Simulation summary

1. Ba<sub>2</sub>LaO<sub>6</sub>Ru [R-3]: WC magnetization M 0.30 μB/atom
2. In<sub>2</sub>MnO<sub>9</sub>Ti<sub>3</sub> [C2/m]: PBE+U magnetization M 0.33 μB/atom
3. AgMn [R-3m], using the MnCu cell parameters: LDA (VWN) magnetization M 0.00 μB/atom
4. lonsdaleite (carbon): HSE06@PBE calculated lowest direct band-gap energy E<sub>dir</sub> 6.287 eV; vs lab value: C (diamond, Fd-3m): smallest direct gap = 7.3 eV (298 K)
5. Cd3SeTe2 [P3m1]: PBEsol+D3 bulk modulus B 49 GPa
6. M'-yttrium orthotantalate, -3% biaxial strain parallel to (100): DFT (PBEsol) longest O–X distance (X = first-shell neighbor) 1.966 Å, ε<sub>⊥</sub> (normal to the (100) plane) 2.012 %
7. AlCrN<sub>3</sub>W [R32]: SevenNet-l3i5 (machine-learned potential) atomic volume 9.3 Å^3/atom
8. MgLaLuO4 [I4mm], at 6 GPa: DFT (r2SCAN) CBM effective mass 0.54 m0
9. Hf<sub>2</sub>Se<sub>6</sub>Ti [Immm]: DFT (PBE) atomic volume 22.7 Å^3/atom
10. NaLiClI [R3m]: DFT (LDA) calculated lowest direct band-gap energy E<sub>dir</sub> 3.111 eV
11. LaFePtGe2 [I-4m2]: MACE-MPA-0 (machine-learned potential) lowest optical phonon frequency at Γ (imaginary shown as negative) 76.59 cm-1
12. As<sub>4</sub>S<sub>3</sub>Se<sub>3</sub>, free-standing 2D crystal: HSE06@PBE calculated lowest direct band-gap energy E<sub>dir</sub> 1.649 eV
13. MnZn<sub>4</sub> [Im-3m], uniaxial strain ε = +2% along [001]: DFT (PBEsol) (remark: not the ground state) atomic volume 18.0 Å^3/atom
14. trigonal potassium germanium fluoride, uniaxial strain ε = -1.5% along [0001]: DFT (PBEsol) calculated E<sub>gap</sub> 6.04 eV
15. In<sub>3</sub>Ru [P4<sub>2</sub>/mnm]: PET-OMat-S (machine-learned potential) atomic volume 23.1 Å^3/atom
16. WMn [Cmm2]: DFT (PBEsol) lattice constant a 3.121 Å, lattice parameter b 4.248 Å, cell parameter along the c axis 12.12 Å, density 14.81 g cm⁻³, average nearest-neighbor distance 2.482 Å, smallest separation between any tungsten atom and another atom 2.550 Å